DFT results

Crystal, Symmetry, System, Theory, Remark, Result, measured
AgP2, P21/c, "(001) facet, film 14.2 angstroms in thickness", DFT (PBE), -, computed energy gap 0.3 eV, -
gray tin (Sn), -, "neutral point defect Va_Sn, 32-atom supercell, referenced to the pure elements", r²SCAN+D3(BJ)-ATM, -, formation energy E_f 2.3 eV, Sn (I41/amd): vacancy formation energy 0.51 eV (assignment to single vacancy uncertain)
Ga2AsBi, C222, "neutral point defect Va_Bi, biaxial ε_∥ = -1.5%, (110) plane in the ordered lattice's basis, cell size 32 atoms, μ_i at pure-element values", PET-OMat-S (machine-learned potential), -, formation energy E_f 1.1 eV, -
AlB3P4, P-43m, -, DFT-LDA, -, volumetric mass density 2.836 g/cc; average nearest-neighbor distance ⟨d_NN⟩ 2.037 angstrom; unit cell dimension a 4.752 angstrom; mean bond length at the B site for 4-fold coordination 2.011 angstrom; mean bond length at the Al site for 4-fold coordination 2.213 angstrom, -
In4Ga2P3As3, Cm, "neutral As vacancy (next to 3 Ga and 1 In), 36-atom cell, from the pure elements", r2SCAN meta-GGA, doubtful, formation energy E_f 3.1 eV, -
In, I4/mmm, "(100) facet, film 13.4 angstroms in thickness", DFT-LDA, -, computed energy gap 0.0 eV, "bulk In (I4/mmm): band gap 0 eV (a metal, no gap)"
Ta2WMo2, Fmmm, "(010) facet, film 6.8 angstroms in thickness", DFT (PBEsol), -, average nearest-neighbor distance ⟨d_NN⟩ 2.713 angstrom; film thickness (nucleus to nucleus) 4.644 angstrom; smallest interatomic separation 2.673 angstrom, -
Fe5Co2PtNi2, P4mm, -, SevenNet-0 (machine-learned potential), -, bulk modulus B_0 132 GPa, -
W2ReMoS7Se, Pm, -, GFN1-xTB (tight binding), doubtful: it relaxed to a cell whose proportions differ from the given one's by over 8%, atomic volume 17 A^3/atom, -
MoSiC2, P-4m2, "neutral C-on-Si antisite, under +1% of biaxial strain in the (001) plane (on the ordered crystal's own axes), 32-atom cell, from the pure elements", DFT (PBE), -, formation energy E_f 2.4 eV, -
LaYScTl9, P3m1, -, MACE-MPA-0 (machine-learned potential), -, polycrystalline shear modulus in the Voigt-Reuss-Hill approximation 18.17 GPa; E_VRH 48.00 GPa; largest normal-mode wavenumber at the simulation cell's Brillouin-zone center 117.4 1/cm; mixing energy relative to La2ScTl9 and Y2ScTl9 in the P-3m1 structure -0.004 meV atom⁻¹, -
InGaAlSb3, Imm2, "(100) surface, 4.4 Å film", PBE+D3, -, electron affinity (EA) 3.9 eV, -
ordered W0.25Mo0.75Se0.75S0.75Te0.5, Pm, -, PBE+D3(BJ), -, effective mass of electrons 0.49 mₑ, -
NiAgCu2, P4mm, -, MACE-MPA-0 (machine-learned potential), -, C44 71.16 GPa; ν_H 0.338; longitudinal acoustic velocity (polycrystalline average) 4.493 km/s; aggregate shear-wave velocity V_S 2.224 km/s; θ_D^el 314.0 K, -
ordered Zr0.25Ti0.75O2, Cmmm, "(100) facet, film 9.9 angstroms in thickness", PBE0, -, computed minimum direct band gap 3.733 eV, -
ordered In0.5Al0.5P, P-4m2, "neutral point defect In_Al, 32-atom supercell", HSE06 hybrid DFT, -, computed energy of the lowest unoccupied state relative to the highest occupied state 2.164 eV, -
YRuBi, F-43m, -, DFT (PBE), -, electronic density of states near the Fermi level (within about 0.2 eV) 1.314 states/eV per atom; average v_F 3.191 10⁵ m/s, -
Ge2SeTe, Pmc21, "sheet, 1 layer", DFT-LDA, -, ionization potential (IP) 4.6 eV, -
TaPtSe4, P-3m1, "point defect In_Pt, 1 of 4 replaced", PET-OMat-S (machine-learned potential), doubtful: it includes the strain energy of another functional's geometry, ΔE_sub 0.6 eV, -
RuNiSi4, C2/m, "(100) facet, film 12.5 angstroms in thickness", DFT (PBE), -, surface energy 1.2 J/m2, -
BAs, P-6m2, "two-dimensional structure, 2 monolayers", HSE06@PBE, "doubtful: the k-mesh, or the interpolation on it, may be too coarse", electron affinity (EA) 4.3 eV, -
ordered Ge0.125Si0.875, R3, -, DFT (PBEsol), -, electronic density of states near the Fermi level (within about 0.4 eV) 0.147 states/eV per atom, -
GeSb2S4, -, "neutral point defect Va_Ge in a sheet, 28-atom supercell", PBE0@PBE, doubtful, electron affinity (EA) 5.1 eV, -
GaAlSe3, Cm, "(010) facet, film 5.7 angstroms in thickness", vdW-DF, -, ionization potential (IP) 5.3 eV, -
In2Ga2Te3Se, Fmm2, -, DFT (PBE), -, computed energy gap 0.0 eV, -
ordered HfTa1.5Nb1.5C4, Cm, -, TPSS, doubtful: it includes the strain energy of another functional's geometry, formation energy -0.8 eV atom⁻¹, -
rock-salt ZrN, Fm-3m, "Pb substituting for Zr, 1 in 16", PW91, doubtful: it includes the strain energy of another functional's geometry, ΔE_sub 6.9 eV, -
Sb2STe2, R3m, "two-dimensional structure, 2 monolayers", PBE+D3(BJ), -, computed minimum direct band gap 0.370 eV, -
LiAgNb2N3F3, C2, -, DFT-LDA, doubtful, directionally averaged hole effective mass (harmonic mean) 0.649 mₑ, -
InBP2, R3m, "(11-20) facet, film 3.6 angstroms in thickness", DFT (PBEsol), -, surface energy 0.2 J/m2, -
ordered Al0.75In0.25P0.25As0.5Sb0.25, Amm2, -, r²SCAN+D4, -, electronic density of states near the Fermi level (within about 0.4 eV) 0.345 states/eV per atom, -
ordered Sc0.25Al0.5In0.25N, Pmmm, -, r2SCAN meta-GGA, -, θ_D^el 810.1 K, -